Calculations on the reaction RuCp2 → C10H9Ru* + H* (by C-H scission; RuCp2 = bis(cyclopentadienyl)ruthenium) at a full inhibitor layer of ethanol (bound by EtOH → C2H5O* + ½ H2; 4.7 per nm²), less one molecule per cell, on bare Cu(111) (1.48 nm² cell, gas at 10 Pa) with transition-state theory on rev-vdW-DF2//r2SCAN+rVV10 (remark: not checked against measurements; an unconfirmed saddle; the inhibitors move aside, over an unknown barrier; with estimated vibrations) yield a Arrhenius activation energy of the reaction from the adsorbed state (250 °C) of 1.58 eV, a log10 of the rate constant of the reaction from the adsorbed state in s⁻¹ (250 °C) of -2.5, a log10 of the reverse rate constant in s⁻¹ (250 °C) of 4.0 and a log10 of the reaction probability per collision (250 °C) of -15.2. Calculations on the reaction O-H* + ZrCl4 → O-ZrCl3* + HCl on amorphous SiO2 surface with an OH density of 4.1 nm⁻² (1.45 nm² slab cell, gas phase at 10 Pa) with transition-state theory on rev-vdW-DF2//r2SCAN+rVV10 (remark: this method missed its lab check on sticking probabilities; one patch of a glass that a learned potential made; the slab has a lower form) yield a Arrhenius activation energy of the reaction from the adsorbed state (250 °C) of 0.46 eV, a log10 of the rate constant of the reaction from the adsorbed state in s⁻¹ (250 °C) of 8.1, a log10 of the reverse rate constant in s⁻¹ (250 °C) of 9.7 and a log10 of the reaction probability per collision (250 °C) of -0.5. Calculations on the reaction Ru(EtCp)(NC4H4) → C11H12NRu* + H* (by C-H scission; Ru(EtCp)(NC4H4) = (ethylcyclopentadienyl)(pyrrolyl)ruthenium) at a full inhibitor layer of (dimethylamino)trimethylsilane (bound by SiMe3(NMe2) → SiC5H14N* + ½ H2; 1.9 per nm²) on bare Ru(0001) slab (1.57 nm² slab cell, gas phase at 10 Pa) with transition-state theory on optB88-vdW//r2SCAN+rVV10 (remark: not checked against measurements; from a constrained structure, not a true saddle; the inhibitors move aside, over an unknown barrier; the top may be a constrained point on the way into the layer; with estimated vibrations) yield a Arrhenius activation energy of the reaction from the adsorbed state (250 °C) of 0.48 eV, a log10 of the rate constant of the reaction from the adsorbed state in s⁻¹ (250 °C) of 7.5, a log10 of the reverse rate constant in s⁻¹ (250 °C) of 7.3 and a log10 of the reaction probability per collision (250 °C) of -3.6. Calculations on the reaction N-H* + Ru(dmpd)2 → N-Ru(dmpd)* + Hdmpd (Ru(dmpd)2 = bis(2,4-dimethylpentadienyl)ruthenium) at a full inhibitor layer of acetylacetone (enol) (bound by Hacac + NH2* → C5H7O2* + NH3; 3.4 per nm²), less one molecule per cell, on amorphous Si3N4 with 4.3 NH2 and 4.3 NH per nm² (1.16 nm² cell, gas at 10 Pa) with transition-state theory on ωB97M-V//r2SCAN+rVV10 (remark: not checked against measurements; a higher saddle may lie on the way; its edge-sharing tetrahedra may be unusually reactive; one patch of a glass that a learned potential made; the slab has a lower form; with estimated vibrations) yield a Arrhenius activation energy of the reaction from the adsorbed state (250 °C) of 2.72 eV, a log10 of the rate constant of the reaction from the adsorbed state in s⁻¹ (250 °C) of -13.3, a log10 of the reverse rate constant in s⁻¹ (250 °C) of 12.5 and a log10 of the reaction probability per collision (250 °C) of -24.0. With transition-state theory on r2SCAN+rVV10, we obtain for the reaction HfCp(NMe2)3 → C11H22HfN3* + H* (by C-H scission; HfCp(NMe2)3 = (cyclopentadienyl)tris(dimethylamido)hafnium) at a full inhibitor layer of butyl(dimethylamino)dimethylsilane (bound by SiMe2(nBu)(NMe2) → SiC8H20N* + ½ H2; 2.0 per nm²) on bare W(110) slab (1.48 nm² slab cell, gas phase at 10 Pa) (remark: not checked against measurements; with estimated vibrations) a Arrhenius activation energy of the reaction from the adsorbed state (250 °C) of 1.44 eV, a log10 of the prefactor of the reaction from the adsorbed state in s⁻¹ (250 °C) of 8.2, a log10 of the rate constant of the reaction from the adsorbed state in s⁻¹ (250 °C) of -5.6 and a log10 of the reaction probability per collision (250 °C) of -16.3. With transition-state theory on rev-vdW-DF2//r2SCAN+rVV10, we obtain for the reaction Ru(EtCp)* + H2 → RuH(EtCp)* + H* (with that H on an atom that held the fragment) on amorphous Ta2O5 with 4.7 OH per nm², carrying the product of O-H* + Ru(EtCp)2 → O-Ru(EtCp)* + EtCpH (1.27 nm² cell, gas at 10 Pa) (remark: not checked against measurements; one patch of a glass that a learned potential made; the adsorbed molecule has a nearly broken bond; the slab has a lower form) a Arrhenius activation energy of the reaction from the adsorbed state (250 °C) of 1.16 eV, a log10 of the rate constant of the reaction from the adsorbed state in s⁻¹ (250 °C) of 1.8 and a log10 of the forward rate per site in s⁻¹, ignoring the reverse reaction (250 °C) of -5.8. With transition-state theory on optB88-vdW//r2SCAN+rVV10, we obtain for the reaction O-H* + MoF6 → O-MoF5* + HF on native copper oxide modeled as Cu2O(100) with 5.6 bridging OH nm⁻² (1.43 nm² slab cell, gas phase at 10 Pa) (remark: r2SCAN+rVV10 missed its lab check on sticking probabilities; a spin crossing wasn't calculated; a structure isn't fully relaxed; an electron probably moves on adsorption; the adsorbed molecule is an ion) a Arrhenius activation energy of the reaction from the adsorbed state (250 °C) of 0.61 eV and a log10 of the rate constant of the reaction from the adsorbed state in s⁻¹ (250 °C) of 5.8. With transition-state theory on rev-vdW-DF2//r2SCAN+rVV10, we obtain for the reaction SiMe2(tBu)(NMe2) → SiMe2(tBu)* + NMe2* (SiMe2(tBu)(NMe2) = (tert-butyl)(dimethylamino)dimethylsilane) on pristine TiN(100) (1.16 nm² slab cell, gas phase at 10 Pa) (remark: this method missed its lab check on sticking probabilities) a Arrhenius activation energy of the reaction from the adsorbed state (250 °C) of 1.60 eV, a log10 of the rate constant of the reaction from the adsorbed state in s⁻¹ (250 °C) of -2.4, a log10 of the reverse rate constant in s⁻¹ (250 °C) of 2.2 and a log10 of the forward rate per site in s⁻¹, ignoring the reverse reaction (250 °C) of -10.5. Calculations on the reaction SiH3Me → SiH2Me* + H* (SiH3Me = methylsilane) on clean p(2×2)-reconstructed Si0.5Ge0.5(100) surface with asymmetric dimers (1.22 nm² slab cell, gas phase at 10 Pa) with transition-state theory on optB88-vdW//r2SCAN+rVV10 (remark: r2SCAN+rVV10 missed its lab check on sticking probabilities; a lower path may exist; one random arrangement of the alloy) yield a Arrhenius activation energy of the reaction from the adsorbed state (250 °C) of 0.49 eV, a log10 of the rate constant of the reaction from the adsorbed state in s⁻¹ (250 °C) of 8.0, a log10 of the reverse rate constant in s⁻¹ (250 °C) of -2.5 and a log10 of the forward rate per site in s⁻¹, ignoring the reverse reaction (250 °C) of 1.5. With transition-state theory on rev-vdW-DF2//r2SCAN+rVV10, we obtain for the reaction Mo(MeCp)(CO)2(NO) → Mo(MeCp)(CO)(NO)* + CO (Mo(MeCp)(CO)2(NO) = dicarbonyl(methylcyclopentadienyl)(nitrosyl)molybdenum) at a full inhibitor layer of (dimethylamino)trimethylsilane (bound by SiMe3(NMe2) + H* → SiC3H9* + C2H7N; 2.7 per nm²), less one molecule per cell, on amorphous Al2O3 surface with an OH density of 7.2 nm⁻² (1.11 nm² slab cell, gas phase at 10 Pa) (remark: not checked against measurements; from a constrained structure, not a true saddle; one patch of a glass that a learned potential made; the slab has a lower form; the true top may be higher; with estimated vibrations) a Arrhenius activation energy of the reaction from the adsorbed state (250 °C) of 0.85 eV, a log10 of the rate constant of the reaction from the adsorbed state in s⁻¹ (250 °C) of 4.9, a log10 of the reverse rate constant in s⁻¹ (250 °C) of 6.6 and a log10 of the reaction probability per collision (250 °C) of -8.7. With transition-state theory on optB88-vdW//r2SCAN+rVV10, we obtain for the reaction O-H* + Ru(tmm)(CO)3 → O-Ru(CO)3(tmm·H)* (Ru(tmm)(CO)3 = tricarbonyl(trimethylenemethane)ruthenium) on hydroxylated monoclinic ZrO2(-111) facet bearing 4.5 bridging OH groups per square nanometer (1.33 nm² slab cell, gas phase at 10 Pa) (remark: r2SCAN+rVV10 missed its lab check on sticking probabilities; a lower path may exist; with estimated vibrations) a Arrhenius activation energy of the reaction from the adsorbed state (250 °C) of 0.89 eV, a log10 of the rate constant of the reaction from the adsorbed state in s⁻¹ (250 °C) of 4.5, a log10 of the reverse rate constant in s⁻¹ (250 °C) of 5.2 and a log10 of the forward rate per site in s⁻¹, ignoring the reverse reaction (250 °C) of -2.0. Calculations on the reaction [C5H7O2]* + Ru(tmm)(CO)3 → [C5H7O2]Ru(tmm)(CO)2* + CO (Ru(tmm)(CO)3 = tricarbonyl(trimethylenemethane)ruthenium) at a full inhibitor layer of acetylacetone (enol) (bound by Hacac + OH* → C5H7O2* + H2O; 3.3 per nm²), less one molecule per cell, on amorphous HfO2 surface with an OH density of 6.7 nm⁻² (1.19 nm² slab cell, gas phase at 10 Pa) with transition-state theory on HSE06-D3(BJ)//r2SCAN+rVV10 (remark: not checked against measurements; an unconfirmed saddle; one patch of a glass that a learned potential made; with estimated vibrations) yield a Arrhenius activation energy of the reaction from the adsorbed state (250 °C) of 2.23 eV, a log10 of the rate constant of the reaction from the adsorbed state in s⁻¹ (250 °C) of -8.3, a log10 of the reverse rate constant in s⁻¹ (250 °C) of 4.1 and a log10 of the reaction probability per collision (250 °C) of -21.5. Calculations on the reaction O-H* + Mo(PhEt)2 → O-Mo(PhEt)(PhEt·H)* (Mo(PhEt)2 = bis(ethylbenzene)molybdenum) on amorphous TiO2 surface with an OH density of 4.1 nm⁻² (1.46 nm² slab cell, gas phase at 10 Pa) with transition-state theory on rev-vdW-DF2//r2SCAN+rVV10 (remark: this method missed its lab check on sticking probabilities; a lower path may exist; a spin crossing wasn't calculated; a structure isn't fully relaxed; an electron probably moves on adsorption; its electronic state is in doubt; one patch of a glass that a learned potential made; the adsorbed molecule is an ion; the path was followed in a higher electronic state) yield a Arrhenius activation energy of the reaction from the adsorbed state (250 °C) of 1.25 eV, a log10 of the rate constant of the reaction from the adsorbed state in s⁻¹ (250 °C) of 0.4 and a log10 of the forward rate per site in s⁻¹, ignoring the reverse reaction (250 °C) of -1.6. With transition-state theory on rev-vdW-DF2//r2SCAN+rVV10, we obtain for the reaction MoCl5 → MoCl4* + Cl* at a full inhibitor layer of acetylacetone (enol) (bound by Hacac → C5H7O2* + ½ H2; 2.7 per nm²) on bare Co(0001) (1.47 nm² cell, gas at 10 Pa) (remark: not checked against measurements; each molecule is taken to wait as the bound ion; from a constrained structure, not a true saddle; the adsorbed precursor is ionized, so this holds only at about one per cell; the top may be a constrained point on the way into the layer; with estimated vibrations) a Arrhenius activation energy of the reaction from the adsorbed state (400 °C) of 0.55 eV, a log10 of the rate constant of the reaction from the adsorbed state in s⁻¹ (400 °C) of 8.0 and a log10 of the forward rate per site in s⁻¹, ignoring the reverse reaction (400 °C) of 2.9. Calculations on the reaction Si-H* + MoOCl4 → Si-Cl* + MoHOCl3 on 4H-SiC(0001), with one H on each top Si atom (0.98 nm² cell, gas at 10 Pa) with transition-state theory on HSE06-D3(BJ)//r2SCAN+rVV10 (remark: r2SCAN+rVV10 missed its lab check on sticking probabilities; an electron probably moves on adsorption; on the hexagonally stacked one of this polytype's two terraces; with estimated vibrations) yield a Arrhenius activation energy of the reaction from the adsorbed state (250 °C) of 1.74 eV and a log10 of the rate constant of the reaction from the adsorbed state in s⁻¹ (250 °C) of -4.6. With transition-state theory on r2SCAN+rVV10, we obtain for the reaction [C4H9S]* + Ru(tmm)(CO)3 → [C4H9S]Ru(tmm)(CO)2* + CO (Ru(tmm)(CO)3 = tricarbonyl(trimethylenemethane)ruthenium) at a full inhibitor layer of butanethiol (bound by BuSH + OH* → C4H9S* + H2O; 3.8 per nm²) on disordered RuO2 layer on Ru(0001), with 3.8 OH per nm² (a model of ruthenium's native oxide) (1.57 nm² cell, gas at 10 Pa) (remark: not checked against measurements; one patch of a glass that a learned potential made; with estimated vibrations) a Arrhenius activation energy of the reaction from the adsorbed state (250 °C) of 1.92 eV, a log10 of the prefactor of the reaction from the adsorbed state in s⁻¹ (250 °C) of 12.4, a log10 of the rate constant of the reaction from the adsorbed state in s⁻¹ (250 °C) of -6.1, a log10 of the reverse rate constant in s⁻¹ (250 °C) of 12.1 and a log10 of the reaction probability per collision (250 °C) of -18.6. Calculations on the reaction Si-H* + MoCl5 → Si-MoCl4* + HCl on Si(100)-(2×1) with two H per dimer, one on each dimer atom (1.18 nm² slab cell, gas phase at 10 Pa) with transition-state theory on r2SCAN+rVV10 (remark: this method missed its lab check on sticking probabilities; with estimated vibrations) yield a Arrhenius activation energy of the reaction from the adsorbed state (250 °C) of 0.71 eV, a log10 of the prefactor of the reaction from the adsorbed state in s⁻¹ (250 °C) of 12.4, a log10 of the rate constant of the reaction from the adsorbed state in s⁻¹ (250 °C) of 5.5, a log10 of the reverse rate constant in s⁻¹ (250 °C) of 8.1 and a log10 of the reaction probability per collision (250 °C) of -4.8. With transition-state theory on rev-vdW-DF2//r2SCAN+rVV10, we obtain for the reaction O-H* + MoO2Cl2 → O-MoO2Cl* + HCl at a full inhibitor layer of (dimethylamino)trimethylsilane (bound by SiMe3(NMe2) + H* → SiC3H9* + C2H7N; 2.5 per nm²), less one molecule per cell, on a-Si2N2O with NH2, OH and NH surface densities of 1.7, 3.4 and 3.4 nm⁻² (1.18 nm² slab cell, gas phase at 10 Pa) (remark: not checked against measurements; its edge-sharing tetrahedra may be unusually reactive; one patch of a glass that a learned potential made; the slab has a lower form; with estimated vibrations) a Arrhenius activation energy of the reaction from the adsorbed state (400 °C) of 0.43 eV, a log10 of the rate constant of the reaction from the adsorbed state in s⁻¹ (400 °C) of 10.0 and a log10 of the reaction probability per collision (400 °C) of -2.4.